| Crystal | Symmetry | Method | Remark | E_form [eV/atom] |
|---|---|---|---|---|
| Ge2BiSbS5 | #160 | r²SCAN+rVV10 | doubtful: it includes the strain energy of another functional's geometry | -0.28 |
| YLaF6 | #10 | PW91 | - | -4.12 |